HSE06 on r²SCAN geometries predicts that a Zn atom (bonded to 4 O; 3.53 Å from the defect) at interstitial H (charge +1; as a hydroxyl; nearest metals In at 2.3 Å, Zn at 2.5 Å, In at 2.6 Å, Zn at 3.0 Å and In at 3.1 Å) in amorphous indium gallium zinc oxide with an atomic ratio of In:Ga:Zn = 2:1:3 (remark: such values missed their lab check; a learned potential made the glass; the sign means little, as η is near 1) has a zinc-67 quadrupolar coupling C_Q of 9.5 MHz.
r²SCAN+rVV10 gives one Kr atom in fluorosilicate glass (SiOF) with 7% F (modelled as Si36F8O68) (at one cell's bottleneck, in a ring of 7 Si and 7 O atoms, centred 2.02 Å from the nearest atom of the undisturbed glass, closest contact Kr to O 2.79 Å, at the transition state) (remark: the glass is a bond-switching model) a highest harmonic frequency of the guest (host atoms fixed) of 170 1/cm and a rigid-host harmonic frequency ω of guest mode 2 (in descending order of frequency) of 120 1/cm.
rev-vdW-DF2 predicts that the reaction CCOH* → CCO* + H* on Rh(211) (remark: this method missed its lab check) has a reaction barrier measured from the adsorbed reactant of 1.08 eV.
r²SCAN molecular dynamics predicts that one impact of a neutral 12 eV He atom on bare silicon (100) with p(2×2) dimer buckling (incident along the normal, aimed at a point 0.1 Å from the middle of the widest gap between the top atoms, on a line that passes 2.00 Å from Si 1.4 Å below the top and 0.10 Å from Si 2.7 Å below the top, slab at 0 K, depths below the host's highest atom, negative above it) (remark: one trajectory, not a mean) has a r(projectile–nearest atom) at t = 19.4 fs of 1.90 Å, a r(projectile–nearest atom) at t = 23 fs of 2.46 Å, a r(projectile–nearest atom) at t = 26.4 fs of 2.73 Å, a r(projectile–nearest atom) at t = 29.8 fs of 2.75 Å, a r(projectile–nearest atom) at t = 33.2 fs of 2.92 Å and a r(projectile–nearest atom) at t = 36.5 fs of 3.22 Å.
B3LYP-D4/C-PCM predicts that Si–N bond rupture upon H3PO4 attack on the silicon nitride model compound Si(NHSiH3)F2-NHSiH3 in aqueous media (3 extra explicit H2O, [etchant] = 1 M, associative pathway) (remark: this method missed its lab check; ωB97M-V's Si-N barriers are far below those from measured etch rates) has a ΔG at 25 °C from the lower to the upper of the two points defining the ωB97M-V barrier of 34.2 kJ mol⁻¹.
ωB97X-D3(BJ) predicts that the product complex of the gas-phase reaction Hf(N(CH3)2)3Cp + cyclo[NHSiH2NHSiH2] → Hf(cyclo[NSiH2NHSiH2])(N(CH3)2)2Cp + HN(CH3)2 (singlet; second reactant: a molecular model of a silazane ring of two Si; surface modeled: silicon nitride) has a r_Hf–Si (extra reactant–reactant bond) of 3.02 Å, a Hf-Si MBO (additional reactant–reactant bond) of 0.17, a r_N–Si (extra reactant–reactant bond) of 2.08 Å, a N-Si MBO (additional reactant–reactant bond) of 0.49 and a sum of Hirshfeld atomic charges Σq over the fragment from reactant 1 of 0.42 e.
DFT (r2SCAN) gives the (Vac_Ga + As_N) complex in wurtzite GaN (space group P63mc, No. 186) (ground-state structure at each charge state q) (remark: one charge would lose its carrier to a band; not checked against measurements) a (2-/3-) level relative to the valence band maximum of 2.61 eV, a rate of change with pressure of E_T − E_V for the (-2/-3) level of 27 meV/GPa and a shift per unit pressure of the (-2/-3) trap depth measured from the conduction band edge, E_C − E_T of 9 meV/GPa.
PW6B95-D3(BJ)//ωB97X-D3(BJ) gives the gas-phase reaction GeH4 + HI → GeH3I + H2 (remark: the same calculation in ωB97M-V missed its lab check on activation energies) a ΔH‡(298 K) relative to separated reactants on the singlet surface of 155.3 kJ mol⁻¹.
one-shot HSE06 on r²SCAN+rVV10 orbitals and geometries predicts that a slab model of the orthorhombic Pbcn Hf0.5Zr0.5O2 (011) surface (free-standing, 3 cation layers) (4.9 x 5.7 x 5.2 Å reference cell for hkl, interleaved Hf and Zr planes, uncovered surfaces) (remark: not checked against measurements; it may have no barrier to the lower form; only metastable; the k-mesh can miss a band edge) has a χ (from bulk CBM, face with higher E_vac) of 1.48 eV and an electron affinity χ of the lower-E_vac face, referenced to the bulk conduction band minimum of 1.05 eV.
HSE06 (partly with r²SCAN force constants) + T-matrix and Boltzmann transport predicts that the Ta_i defect in wurtzite AlN (charge state +5, free-carrier scattering neglected, defect concentration 1 × 10²⁰ cm⁻³, directionally averaged) (remark: the same calculation in r2SCAN missed its lab check on dopants that give free carriers; the defect's scattering is probably a little low) has a k_L (T = 200 K) of 89.4 W m-1 K-1, a k_L (T = 400 K) of 61.3 W m-1 K-1 and a k_L (T = 600 K) of 49.4 W m-1 K-1.
HSE06-D3(BJ)//r²SCAN+rVV10 gives the etch step (*N)2(*NH)Si(NH2) + HF(g) → (*N)2(*NH)SiF + NH3(g) (HF replacing NH2) on amorphous Si3N4 substrate covered with NH2 at 4.3 per nm² and NH at 4.3 per nm² (at the silicon atom originally bound to nitrogen at 1.71, 1.71, 1.81 and 1.85 Å, with the 1.71 Å bond being cleaved, 1.16 nm² slab model) (remark: not checked against measurements; one patch of a glass that a learned potential made; one site of one small amorphous model; the surface is metastable, as it has a lower form) an energy of adsorption before reaction (negative = favourable) of -0.62 eV and a reaction energy from separated reactants to separated products at the most favorable site found of -0.89 eV.
DFT (r2SCAN) predicts that an extra Cu atom in borosilicate glass with four B to 15 Si (in charge state 0, mean value across supercells) (remark: the glass is a bond-switching model) has a Bader charge of Cu at the transition state of migration of 0.16 e, a M_tot (migration transition state) of 1 Bohr magnetons, a closest-atom distance from Cu in the transition-state configuration for migration of 2.25 Å and a glass strain energy at the top of the migration barrier of 0.11 eV.
rev-vdW-DF2 predicts that the sublimation Ti2(C6H15NSi)2(NMe2)4(s) → Ti2(C6H15NSi)2(NMe2)4(g) (C6H15NSi has SMILES CC(C)(C)[Si](C)(C)[N-2]) (molecular crystal, space group P21/c, 2 formula units per primitive cell) (remark: this method missed its lab check on differences between like compounds; probably too high, as the crystal has no thermal expansion or disorder) has a S_gas − S_solid at 298 K and 1 bar of 272 J/(mol K).
rev-vdW-DF2//r²SCAN+rVV10 gives Sn(NMe2)4 adsorbed on amorphous SiO2 with 4.1 OH per nm² (coverage 0.69 per nm², reacted: SnC8H25N4 (with H from the surface, on O)) (remark: the same calculation in r2SCAN+rVV10 missed its lab check; one small patch, and a learned potential made the glass; the surface is metastable, as it has a lower form; other products may be lower) an adsorption energy of the reacted state relative to the gas-phase molecule (negative if exothermic) of -1.97 eV.
PBEsol + Boltzmann transport with a constant relaxation time gives L12 LaPb3 (space group Pm-3m, No. 221) (at the r2SCAN equilibrium geometry) (remark: the same calculation in r2SCAN missed its lab check on Hall coefficients for a constant mean free path; the mean Hall coefficient's sign depends on the scattering that is assumed) an ordinary Hall coefficient for ω_cτ ≪ 1 at 295 K (R_H < 0 for electrons) of -0.045 ×10⁻¹⁰ m³/C.
rev-vdW-DF2 gives the reaction N2* → 2 N* on Ru(10-11) (remark: not checked against measurements) a reaction energy E_rxn, non-interacting separate adsorbates of -1.42 eV.
r²SCAN+rVV10 predicts that a single Mn adatom at a close-packed step on the Cu(100) surface (remark: this method missed its lab check on barriers) has an upper-terrace diffusion barrier (hopping) of 0.430 eV, a diffusion barrier for hopping along the lower step edge of 0.288 eV, an activation energy for hopping down over the step edge, starting at the upper edge of 0.705 eV, an Ehrlich–Schwoebel barrier for hopping (step-descent saddle energy minus terrace saddle energy) of 0.400 eV, a step-edge exchange barrier for downward transport, referenced to the adatom at the upper edge of 0.565 eV and a step-edge (Ehrlich–Schwoebel) barrier for interlayer exchange, descent saddle minus terrace saddle of 0.259 eV.
PBE0-D3(BJ) gives the gas-phase reaction TeH(NHMe) → Te + MeNH2 (remark: not checked against measurements; the products need a change of spin) a one-step enthalpic barrier at 298 K of 139.7 kJ mol⁻¹ and a one-step entropy change on activation at 298 K and 1 bar of -3 J/(mol K).
ωB97M-V/C-PCM//B3LYP-D4 gives the aqueous-phase reaction of OH⁻ with Si(SiH3)(OH)2-SiH3 (Si cluster model) that breaks the Si-Si bond (3 extra explicit H2O, [etchant] = 1 M, associative pathway) (remark: this method missed its lab check) a Gibbs free energy of the reactant complex relative to the separated reactants at 25 °C of -16.5 kJ mol⁻¹, a G_rel of the 1st TS (forming Si–O bond, 25 °C, zero at separated reactants) of 28.2 kJ mol⁻¹, a free energy of intermediate 1 (adduct) at 25 °C with respect to the separated reactants of 2.2 kJ mol⁻¹, a Gibbs free energy of TS2 (Si–Si bond cleavage) relative to the separated reactants at 25 °C of 3.3 kJ mol⁻¹, a relative Gibbs energy ΔG of INT2 (bond cleaved, incoming group bound to the central atom, 25 °C, separated reactants as zero) of -35.5 kJ mol⁻¹ and a Gibbs free energy of TS3 (H transfer) relative to the separated reactants at 25 °C of -25.7 kJ mol⁻¹.
DFT (r2SCAN) predicts that an O atom (bonded to 3 In and 1 Zn; 3.82 Å from the defect) at an O vacancy holding two H (charge 0; as two H on metals; the missing O was bonded to 2 In and 2 Zn; nearest metals In at 2.1 Å, Zn at 2.2 Å, Zn at 2.3 Å, In at 2.3 Å and Zn at 3.3 Å) in amorphous In-Zn oxide (In:Zn = 2:1) (remark: such values missed their lab check; a learned potential made the glass) has a C_Q(¹⁷O) of 3.14 MHz and a η_Q of 0.12.
RPBE gives the fcc Cu(111) / Ca-terminated CrB-type CaSi(010) junction (stacking listed from the bottom, 6:2 coincidence supercell, up to 1.9% strain, close-packed rows aligned) (remark: the same calculation in r2SCAN missed its lab check; an idealized interface; a lower structure may exist) a work of adhesion of CaSi on Cu of 1.00 J/m2.
transition-state theory on r²SCAN+rVV10 predicts that the reaction H2O → OH* + H* (dissociative adsorption) on Ir(111) clean surface (cell cross-section 1.02 nm² parallel to the surface) (remark: this method missed its lab check on barriers) has a log10 of the gas-surface reaction rate in s⁻¹ per free site at a reactant gas pressure of 1 Torr and 100 °C of 0.2, a log10 of the gas-surface reaction rate in s⁻¹ per free site at a reactant gas pressure of 1 Torr and 200 °C of 0.6, a log10 of the gas-surface reaction rate in s⁻¹ per free site at a reactant gas pressure of 1 Torr and 300 °C of 0.9, a log10 of the gas-surface reaction rate in s⁻¹ per free site at a reactant gas pressure of 1 Torr and 400 °C of 1.2, a log10 k (s⁻¹) for barrier crossing from the adsorbed state, 100 °C of 2.3 and a log10 k (s⁻¹) for barrier crossing from the adsorbed state, 200 °C of 4.3.
DFT (r2SCAN) predicts that an O atom (bonded to 1 Ga and 2 Zn; 2.95 Å from the defect) at interstitial H (charge -1; as H on metal; nearest metals Zn at 1.6 Å, Zn at 1.7 Å, Zn at 2.9 Å, Zn at 3.1 Å and In at 3.3 Å) in low-density amorphous structure of InGaZnO4 at 5.53 grams per cubic centimetre (remark: not checked against measurements; a learned potential made the glass; usually not the lowest form at this charge; without the cell's charged background, about 0.2 eV higher per unit of positive charge; with the core hole its sign may differ) has an O 1s binding energy shift without final-state effects, relative to the O average in the defect-free film of -0.48 eV and an initial-state O 1s core-level binding energy shift relative to the same atom in the defect-free structure of -0.27 eV.
r²SCAN ΔSCF on r²SCAN+rVV10 geometries predicts that a surface Ru atom (bonded to 2 H, 6 Al and 4 Ru; 0.1 Å above the adsorbate-free surface's top heavy atom) beside intact adsorbed H2 on clean RuAl(110) surface (surface concentration Γ = 1.00 nm⁻²) (remark: its lab check passed, but had no case like this; partly dissociated, with a bond stretched by over 18%) has a ΔBE(Ru 3d5/2) vs. the substrate peak of 0.37 eV, an initial-state component of the Ru 3d5/2 binding energy shift with respect to the substrate line of 0.35 eV and a final-state (screening) contribution to the Ru 3d5/2 binding energy shift from the substrate line of 0.02 eV.